{"compound": "α-quartz SiO2", "space_group": "P3221", "system": "F on O's site next to Sn on Si's site, in its lowest form at each charge", "method": "DD-r2SCAN", "remark": "not checked against measurements", "donor level (+1/0) above Ev [eV]": 5.54, "pressure coefficient of ε(+1/0) − EV [meV/GPa]": 160, "pressure coefficient of the depth of the (+1/0) charge transition level below the conduction band edge [meV/GPa]": -31}
{"compound": "IGZO", "space_group": "P2/m, no. 10", "system": "silicon-vacancy pair (Si_Ga–V_In), cation-ordered structure, In site coordinated by 6 O, average distance 2.19 Å, total magnetic moment 1 μB for q = -1 and 0 μB for q = -2", "method": "DD-r2SCAN", "double acceptor level (-1/-2) above Ev [eV]": 1.93, "double acceptor level (-1/-2) below Ec [eV]": 2.16}
{"compound": "rhombohedral YOF", "space_group": "R-3m", "system": "interstitial Ag", "method": "HSE06", "remark": "a lower state may be missing; less sure for a partly filled d or f shell; the host's gap may be too narrow; this method missed its lab check", "transition level (+1/-1) above Ev [eV]": 5.49, "transition level (+1/-1) below Ec [eV]": 1.14}
{"compound": "beta-silicon nitride", "space_group": "P6_3/m, no. 176", "system": "aluminum-vacancy pair (Al_Si–V_N), N site, CN = 3 (Si), d_avg = 1.73 Å, M = 0 μB (q = 0), 1 μB (q = -1)", "method": "HISS", "remark": "this method missed its lab check", "acceptor level (0/-1) above Ev [eV]": 4.13, "acceptor level (0/-1) below Ec [eV]": 2.50}
{"compound": "zinc(II) oxide", "system": "substitutional ruthenium impurity at the zinc site (Ru_Zn)", "method": "G0W0 from r2SCAN + r2SCAN relaxation energies", "remark": "less sure for a partly filled d or f shell; the host's gap may be too narrow; not converged with the cell's size; not checked against measurements", "double donor level (+2/+1) above Ev [eV]": 2.25}
{"compound": "zincblende Si0.5Ge0.5", "system": "vacancy-oxygen pair (V_Si–O_i), ordered compound, not a random alloy, M_tot(q = -1) = 1 μB, M_tot(q = -2) = 0 μB", "method": "HISS", "remark": "the same atoms are lower as another defect; this method missed its lab check", "double acceptor level (-1/-2) above Ev [eV]": 1.10, "double acceptor level (-1/-2) below Ec [eV]": 0.25}
{"compound": "ordered Mg0.75Cd0.25Te", "space_group": "P-43m, no. 215", "system": "platinum interstitial defect (Pt_i), ordered alloy", "method": "G0W0 from r2SCAN + r2SCAN+rVV10 relaxation energies", "remark": "a lower state may be missing; spin-orbit coupling matters here, and is left out; less sure for a partly filled d or f shell; a charge may not be stable; the host's gap may be too narrow; not converged with the cell's size; not checked against measurements", "double donor level (+2/+1) above Ev [eV]": 0.31, "acceptor level (0/-1) above Ev [eV]": 3.12, "double acceptor level (-1/-2) above Ev [eV]": 3.02}
{"compound": "cubic STO", "system": "lithium interstitial defect (Li_i)", "method": "HSE06 + a hydrogenic model with r2SCAN's band mass", "remark": "a lower state may be missing; the host's gap is unsure; this method missed its lab check", "donor level (+1/0) above Ev [eV]": 3.33, "donor level (+1/0) below Ec [eV]": 0.00}
{"compound": "Ir interstitial defect in hydrogenated amorphous silicon nitride with excess Si (SiN:H, 13 at.% H)", "system": "energetically preferred site of each cell, arithmetic mean over cells", "method": "r2SCAN+rVV10 on r2SCAN geometries", "remark": "not checked against measurements; the glass is a bond-switching model; a charge between them is left out, as it didn't stay on the guest; inside a band", "transition level (+3/+1) above Ev [eV]": -0.11}
{"compound": "BiSbTe3", "space_group": "P2/m, no. 10", "system": "substitutional silicon impurity at the bismuth site (Si_Bi), ordered alloy", "method": "DD-RSH-CAM + a hydrogenic model with r2SCAN's band mass", "remark": "an unsure finite-size correction; spin-orbit coupling matters here, and is left out; this method missed its lab check", "acceptor level (0/-1) above Ev [eV]": 0.00, "acceptor level (0/-1) below Ec [eV]": 0.47}
{"compound": "rhombohedral BTO", "system": "substitutional tungsten impurity at the barium site (W_Ba)", "method": "DD-RSH-CAM", "remark": "spin-orbit coupling matters here, and is left out; less sure for a partly filled d or f shell", "transition level (+4/+3) above Ev [eV]": 3.40, "transition level (+4/+3) below Ec [eV]": 1.79, "triple donor level (+3/+2) above Ev [eV]": 3.72, "triple donor level (+3/+2) below Ec [eV]": 1.47}
{"compound": "C-type lanthana", "system": "phosphorus interstitial defect (P_i)", "method": "DD-RSH-CAM", "remark": "a lower state may be missing; r2SCAN misplaces the host's 4f levels; an unsure finite-size correction; the host's gap may be too wide; this method missed its lab check", "transition level (+5/+3) above Ev [eV]": 3.81, "transition level (+5/+3) below Ec [eV]": 2.41}
{"compound": "4H-silicon carbide", "space_group": "P6_3mc, no. 186", "system": "sulfur-hydrogen pair (S_C–H_i), quasi-cubic C site, spin moment 0 μB in charge state +3 and 1 μB in charge state +2", "method": "HISS", "remark": "it has rearranged away from the named sites; one charge is never the lowest (negative U); the pair isn't bound at some charges; this method missed its lab check", "triple donor level (+3/+2) above Ev [eV]": 1.94, "triple donor level (+3/+2) below Ec [eV]": 1.74}
{"compound": "luzonite Ga0.75Al0.25As", "system": "substitutional gold impurity at the aluminum site (Au_Al), ordered alloy", "method": "HSE06", "remark": "spin-orbit coupling matters here, and is left out; less sure for a partly filled d or f shell", "double acceptor level (-1/-2) above Ev [eV]": 0.82, "double acceptor level (-1/-2) below Ec [eV]": 0.85}
{"compound": "monoclinic hafnia", "space_group": "P2_1/c, no. 14", "system": "lutetium-yttrium pair (Lu_Hf–Y_Hf), charge-state-specific ground-state geometry", "method": "DD-r2SCAN", "remark": "the pair may not be bound; its two charges lie on unlike sites or axes; not checked against measurements", "transition level (0/-2) above Ev [eV]": 1.48, "pressure coefficient of ε(0/-2) − EV [meV/GPa]": 7, "pressure coefficient of the depth of the (0/-2) charge transition level below the conduction band edge [meV/GPa]": 0}
{"compound": "silicon carbodiimide nitride", "space_group": "Aea2, no. 41", "system": "tantalum interstitial defect (Ta_i)", "method": "HSE06", "remark": "a lower state may be missing; spin-orbit coupling matters here, and is left out; less sure for a partly filled d or f shell; a charge may not be stable; the carriers may be the host's own; the host's gap may be too narrow; this method missed its lab check", "transition level (+4/+3) above Ev [eV]": 0.09, "transition level (+4/+3) below Ec [eV]": 5.69}
{"compound": "tetragonal germania", "system": "substitutional nickel impurity at the germanium site (Ni_Ge), net spin moment: 1 μB for charge -1, 2 μB for charge -2", "method": "DD-r2SCAN", "double acceptor level (-1/-2) above Ev [eV]": 2.42, "double acceptor level (-1/-2) below Ec [eV]": 2.58}
{"compound": "ordered Hf0.5Zr0.5O2", "space_group": "Pc, no. 7", "system": "vacancy-hydrogen pair (V_O–H_i), 2Hf+2Zr-coordinated O site (mean 2.19 Å), net spin polarization 1 μB in the 0 charge state and 0 μB in the -1 charge state, 0 state taken in its metastable configuration", "method": "r2SCAN", "remark": "one charge is never the lowest (negative U); this method missed its lab check", "acceptor level (0/-1) above Ev [eV]": 3.99, "acceptor level (0/-1) below Ec [eV]": 0.48}
{"compound": "alpha-Ga2O3", "space_group": "R-3c", "system": "vanadium (V, which isn't a vacancy) on Ga's site", "method": "G0W0 from r2SCAN + r2SCAN relaxation energies", "remark": "less sure for a partly filled d or f shell; the host's gap may be too narrow; not converged with the cell's size; not checked against measurements", "double donor level (+2/+1) above Ev [eV]": 2.28}
{"compound": "an extra Co atom in amorphous Al2SiO5", "system": "mean over cells' lowest sites", "method": "HSE06 on r2SCAN geometries", "remark": "not checked against measurements; a learned potential made the glass", "double donor level (+2/+1) above Ev [eV]": 3.39, "transition level (+1/-1) above Ev [eV]": 4.32}
{"compound": "anatase (titania)", "system": "substitutional chromium impurity at the titanium site (Cr_Ti), net spin moment: 2 μB for charge +2, 1 μB for charge +1", "method": "HSE06", "remark": "the same atoms are lower as another defect; the spin is unsure; the host itself traps this carrier about as well", "double donor level (+2/+1) above Ev [eV]": 0.72, "double donor level (+2/+1) below Ec [eV]": 2.95}
{"compound": "MgZn3Se4", "space_group": "P-43m", "system": "B on Se's site, an ordered alloy", "method": "HSE06", "remark": "the host's gap may be too narrow", "double acceptor level (-1/-2) above Ev [eV]": 2.19, "double acceptor level (-1/-2) below Ec [eV]": 0.45}
{"compound": "MgAl2O4 spinel", "space_group": "Fd-3m", "system": "interstitial Au", "method": "DD-RSH-CAM", "remark": "a lower state may be missing; spin-orbit coupling matters here, and is left out; less sure for a partly filled d or f shell; the carriers may be the host's own; a charge may not be stable; the host's gap may be too wide; this method missed its lab check", "transition level (+4/+3) above Ev [eV]": 1.69, "transition level (+4/+3) below Ec [eV]": 7.54}
{"compound": "Y adatom on a freestanding 1T-phase PtSe2 monolayer", "method": "rev-vdW-DF2", "remark": "the same atoms are lower as another defect; such values missed their lab check", "donor level (+1/0) above Ev [eV]": 0.29, "donor level (+1/0) below Ec [eV]": 1.01, "ε(+1/0) vs. vacuum [eV]": -5.57, "acceptor level (0/-1) above Ev [eV]": 0.98, "acceptor level (0/-1) below Ec [eV]": 0.32, "ε(0/-1) vs. vacuum [eV]": -4.88}
{"compound": "ordered AlSb0.125As0.875", "space_group": "F-43m, no. 216", "system": "substitutional chlorine impurity at the arsenic site (Cl_As), site 24g of an ordered alloy, 4 Al neighbours, ⟨d⟩ = 2.47 Å", "method": "HSE06", "transition level (+2/0) above Ev [eV]": 0.92, "transition level (+2/0) below Ec [eV]": 0.75}
{"compound": "Ga3AlP4", "space_group": "P-43m", "system": "interstitial B, an ordered alloy", "method": "DD-RSH-CAM", "remark": "a lower state may be missing; this method missed its lab check", "transition level (+3/+1) above Ev [eV]": 0.33, "transition level (+3/+1) below Ec [eV]": 2.04}
{"compound": "adatom of Ni on free-standing puckered monolayer SnS", "method": "rev-vdW-DF2", "remark": "the same atoms are lower as another defect; an unsure charge correction; such values missed their lab check", "double donor level (+2/+1) above Ev [eV]": -0.05, "double donor level (+2/+1) below Ec [eV]": 1.56, "ε(+2/+1) vs. vacuum [eV]": -4.85}
{"compound": "orthorhombic Sb2Se3", "space_group": "Pnma", "system": "W on Sb's site, on the 4c site with 5 Se neighbours at a mean 2.84 Å", "method": "HSE06", "remark": "spin-orbit coupling matters here, and is left out; less sure for a partly filled d or f shell; a charge may not be stable", "double acceptor level (-1/-2) above Ev [eV]": 1.28, "double acceptor level (-1/-2) below Ec [eV]": 0.16}
{"compound": "ordered Mg0.5Zn0.5Se", "space_group": "P-4m2, no. 115", "system": "aluminum interstitial defect (Al_i), ordered alloy", "method": "HSE06", "remark": "a lower state may be missing; a charge may not be stable; the host's gap may be too narrow; this method missed its lab check", "donor level (+1/0) above Ev [eV]": 2.64, "donor level (+1/0) below Ec [eV]": 0.30, "acceptor level (0/-1) above Ev [eV]": 2.79, "acceptor level (0/-1) below Ec [eV]": 0.15}
{"compound": "single Ga atom inserted into an amorphous SiCN:H network with 21 at.% H", "system": "energetically preferred site of each cell, arithmetic mean over cells", "method": "PBEsol on r2SCAN geometries", "remark": "not checked against measurements; the glass is a bond-switching model; the guest binds to a flaw of the glass in some cells; inside a band", "transition level (+3/+1) above Ev [eV]": -0.21}
{"compound": "hexagonal cadmium selenide", "system": "lithium interstitial defect (Li_i)", "method": "DD-RSH-CAM + a hydrogenic model with r2SCAN's band mass", "remark": "a lower state may be missing; spin-orbit coupling matters here, and is left out; this method missed its lab check", "donor level (+1/0) above Ev [eV]": 2.09, "donor level (+1/0) below Ec [eV]": 0.02}
{"compound": "corundum (aluminum oxide)", "system": "germanium-germanium pair (Ge_Al–Ge_Al), charge-state-specific ground-state geometry", "method": "DD-r2SCAN", "remark": "the pair may not be bound; its two charges lie on unlike sites or axes; not checked against measurements", "transition level (+2/0) above Ev [eV]": 6.51, "pressure coefficient of ε(+2/0) − EV [meV/GPa]": 28, "pressure coefficient of the depth of the (+2/0) charge transition level below the conduction band edge [meV/GPa]": 22}